VAgSi2 [P4/mmm]
functional: GGA-PBEsol
remark: doubtful: the cell is unstable against strain in DFT
second-order elastic constant C11: 278.2 GPa
second-order elastic constant C12: 69.18 GPa
second-order elastic constant C13: 73.37 GPa
second-order elastic constant C33: 199.5 GPa
second-order elastic constant C44: -92.62 GPa

NaBrCl2 [R-3m]
functional: PET-MAD-S 1.6 (machine-learned potential)
remark: doubtful: it relaxed to a cell whose proportions differ from the given one's by over 8%
second-order elastic constant C11: -0.92 GPa
second-order elastic constant C12: 30.66 GPa
second-order elastic constant C13: 17.11 GPa
second-order elastic constant C33: 31.82 GPa
second-order elastic constant C44: 3.50 GPa

Mo2RhAl [P4/mmm]
functional: GGA-PBEsol
remark: doubtful: the cell is unstable against strain in DFT
second-order elastic constant C11: 248.3 GPa
second-order elastic constant C12: 310.2 GPa
second-order elastic constant C13: 163.1 GPa
second-order elastic constant C33: 337.4 GPa
second-order elastic constant C44: 101.9 GPa

IrNiSb [P4/nmm]
functional: PET-OMat-S (machine-learned potential)
remark: doubtful: the cell is unstable against strain in DFT
second-order elastic constant C11: 199.5 GPa
second-order elastic constant C12: 164.2 GPa
second-order elastic constant C13: 157.2 GPa
second-order elastic constant C33: 236.7 GPa
second-order elastic constant C44: -32.79 GPa

PbPo [F-43m]
functional: GGA-PBEsol
remark: doubtful: the cell is unstable against strain in DFT
second-order elastic constant C11: 26.76 GPa
second-order elastic constant C12: 25.06 GPa
second-order elastic constant C44: -7.51 GPa

SrZnO2 [R-3m]
functional: GGA-PBEsol
remark: doubtful: the cell is unstable against strain in DFT
second-order elastic constant C11: 156.1 GPa
second-order elastic constant C12: 138.5 GPa
second-order elastic constant C13: 81.69 GPa
second-order elastic constant C33: 209.8 GPa
second-order elastic constant C44: 40.39 GPa

Ru2SiGe3 [P3m1]
functional: GGA-PBEsol
remark: doubtful: the cell is unstable against strain in DFT
second-order elastic constant C11: 185.4 GPa
second-order elastic constant C12: 126.8 GPa
second-order elastic constant C13: 65.52 GPa
second-order elastic constant C33: 121.4 GPa
second-order elastic constant C44: -71.92 GPa

Au2SiSb [R3m]
functional: MACE-MPA-0 (machine-learned potential)
second-order elastic constant C11: 75.75 GPa
second-order elastic constant C12: 74.00 GPa
second-order elastic constant C13: 70.03 GPa
second-order elastic constant C33: 119.2 GPa
second-order elastic constant C44: -3.43 GPa

NaLaO2 [R3m]
functional: PET-MAD-S 1.6 (machine-learned potential)
remark: doubtful: the cell is unstable against strain in DFT
second-order elastic constant C11: 96.80 GPa
second-order elastic constant C12: 91.66 GPa
second-order elastic constant C13: 2.28 GPa
second-order elastic constant C33: 86.65 GPa
second-order elastic constant C44: -365.1 GPa

ZrTaSn [P4/nmm]
functional: PET-MAD-S 1.6 (machine-learned potential)
second-order elastic constant C11: 124.0 GPa
second-order elastic constant C12: 155.5 GPa
second-order elastic constant C13: 82.44 GPa
second-order elastic constant C33: 241.9 GPa
second-order elastic constant C44: 48.09 GPa

Na2CuPS4 [I-42m]
functional: HSEsol
remark: doubtful: the cell is unstable against strain in DFT
second-order elastic constant C11: 54.74 GPa
second-order elastic constant C12: 37.48 GPa
second-order elastic constant C13: 31.20 GPa
second-order elastic constant C33: 83.99 GPa
second-order elastic constant C44: -7.50 GPa

Na3CrH6 [R-3]
functional: PET-OMat-S (machine-learned potential)
remark: doubtful: the cell is unstable against strain in DFT
second-order elastic constant C11: 54.26 GPa
second-order elastic constant C12: 27.78 GPa
second-order elastic constant C13: 16.71 GPa
second-order elastic constant C33: 61.22 GPa
second-order elastic constant C44: 2.17 GPa

KLiMg2As2 [P4mm]
functional: PET-OMAD-S (machine-learned potential)
remark: doubtful: the cell is unstable against strain in DFT
second-order elastic constant C11: 70.16 GPa
second-order elastic constant C12: 3.53 GPa
second-order elastic constant C13: 8.31 GPa
second-order elastic constant C33: 1.41 GPa
second-order elastic constant C44: -5.12 GPa

VWO2 [R-3m]
functional: SevenNet-l3i5 (machine-learned potential)
second-order elastic constant C11: 584.6 GPa
second-order elastic constant C12: 1225 GPa
second-order elastic constant C13: 438.1 GPa
second-order elastic constant C33: 1595 GPa
second-order elastic constant C44: -170.2 GPa

HfNb2Au [P4/mmm]
functional: PET-OMat-S (machine-learned potential)
second-order elastic constant C11: 186.0 GPa
second-order elastic constant C12: 85.31 GPa
second-order elastic constant C13: 137.5 GPa
second-order elastic constant C33: 183.9 GPa
second-order elastic constant C44: 61.10 GPa

MoNb2CN2 [I4/mmm]
functional: PET-MAD-S 1.6 (machine-learned potential)
second-order elastic constant C11: 365.3 GPa
second-order elastic constant C12: 374.8 GPa
second-order elastic constant C13: 119.8 GPa
second-order elastic constant C33: 421.7 GPa
second-order elastic constant C44: 84.54 GPa

MgGa3O [Pm-3m]
functional: HSE
remark: doubtful: the cell is unstable against strain in DFT
second-order elastic constant C11: 41.90 GPa
second-order elastic constant C12: 65.25 GPa
second-order elastic constant C44: -16.17 GPa

InGa5ScP7 [R3m]
functional: GGA-PBEsol
remark: doubtful: the cell is unstable against strain in DFT
second-order elastic constant C11: 127.9 GPa
second-order elastic constant C12: 55.88 GPa
second-order elastic constant C13: 43.53 GPa
second-order elastic constant C33: 155.5 GPa
second-order elastic constant C44: -26.36 GPa

KHSe [R3m]
functional: PET-OMAD-S (machine-learned potential)
second-order elastic constant C11: 21.74 GPa
second-order elastic constant C12: 14.13 GPa
second-order elastic constant C13: 9.76 GPa
second-order elastic constant C33: 17.50 GPa
second-order elastic constant C44: 6.64 GPa

β-BaHfP2O8
functional: MACE-MPA-0 (machine-learned potential)
second-order elastic constant C11: 121.3 GPa
second-order elastic constant C12: 107.8 GPa
second-order elastic constant C13: 27.73 GPa
second-order elastic constant C33: 67.99 GPa
second-order elastic constant C44: 2.50 GPa

InZn2 [R-3m]
functional: HSE12s
remark: doubtful: the cell is unstable against strain in DFT
second-order elastic constant C11: 35.25 GPa
second-order elastic constant C12: 56.29 GPa
second-order elastic constant C13: 37.57 GPa
second-order elastic constant C33: 72.04 GPa
second-order elastic constant C44: 18.38 GPa

Zn3Ge [Pm-3m]
functional: PET-OMAD-S (machine-learned potential)
second-order elastic constant C11: 104.2 GPa
second-order elastic constant C12: 61.72 GPa
second-order elastic constant C44: -3.16 GPa

TiPd2Zn [P4/mmm]
functional: PET-OMAD-S (machine-learned potential)
second-order elastic constant C11: 151.2 GPa
second-order elastic constant C12: 166.7 GPa
second-order elastic constant C13: 128.0 GPa
second-order elastic constant C33: 220.7 GPa
second-order elastic constant C44: 59.28 GPa

Ti2TaVGe2 [P-4m2]
functional: PET-MAD-S 1.6 (machine-learned potential)
remark: doubtful: the cell is unstable against strain in DFT
second-order elastic constant C11: 148.0 GPa
second-order elastic constant C12: 182.1 GPa
second-order elastic constant C13: 68.17 GPa
second-order elastic constant C33: 324.6 GPa
second-order elastic constant C44: 62.33 GPa

Pb3ZnS2Se2 [R3m]
functional: LDA
remark: doubtful: the cell is unstable against strain in DFT
second-order elastic constant C11: 71.00 GPa
second-order elastic constant C12: 68.72 GPa
second-order elastic constant C13: 39.71 GPa
second-order elastic constant C33: 49.23 GPa
second-order elastic constant C44: 11.34 GPa

CeNiO3 [R-3c]
functional: PET-OMat-S (machine-learned potential)
second-order elastic constant C11: 33.25 GPa
second-order elastic constant C12: 338.3 GPa
second-order elastic constant C13: 81.31 GPa
second-order elastic constant C33: 161.5 GPa
second-order elastic constant C44: 40.03 GPa
highest phonon frequency at q = 0 for the cell used in the calculation: 557.6 cm^-1

PtGeSi [F-43m]
functional: MACE-MPA-0 (machine-learned potential)
remark: doubtful: the cell is unstable against strain in DFT
second-order elastic constant C11: 90.18 GPa
second-order elastic constant C12: 106.3 GPa
second-order elastic constant C44: -61.01 GPa

InRuAs [P-62m]
functional: GGA-PBEsol
remark: doubtful: the cell is unstable against strain in DFT
second-order elastic constant C11: 152.6 GPa
second-order elastic constant C12: 135.5 GPa
second-order elastic constant C13: 104.7 GPa
second-order elastic constant C33: 196.9 GPa
second-order elastic constant C44: -147.6 GPa

SbGa2Al2N5 [R3m]
functional: SevenNet-l3i5 (machine-learned potential)
second-order elastic constant C11: 281.3 GPa
second-order elastic constant C12: 150.7 GPa
second-order elastic constant C13: 67.65 GPa
second-order elastic constant C33: 324.3 GPa
second-order elastic constant C44: -47.71 GPa

Mg2Pb3 [R-3m]
functional: AM05
second-order elastic constant C11: 53.59 GPa
second-order elastic constant C12: 34.39 GPa
second-order elastic constant C13: 31.84 GPa
second-order elastic constant C33: 52.66 GPa
second-order elastic constant C44: -8.03 GPa

TiMoCu6 [P4/mmm]
functional: PET-OMat-S (machine-learned potential)
second-order elastic constant C11: 258.0 GPa
second-order elastic constant C12: 31.19 GPa
second-order elastic constant C13: 116.7 GPa
second-order elastic constant C33: 232.9 GPa
second-order elastic constant C44: 69.49 GPa

CdZnGa6 [P4/mmm]
functional: PET-OMat-S (machine-learned potential)
second-order elastic constant C11: 46.33 GPa
second-order elastic constant C12: 50.03 GPa
second-order elastic constant C13: 39.38 GPa
second-order elastic constant C33: 52.87 GPa
second-order elastic constant C44: -2.27 GPa